Computed values

GGA-PBEsol predicts that diffusion of the pair of substitutional Cu and a vacancy on N sites along the Σ3 (112)[1-10] symmetric tilt grain boundary in rock-salt TiN (remark: not checked against measurements) has a point-defect segregation energy from bulk TiN (negative if exothermic) of -3.97 eV.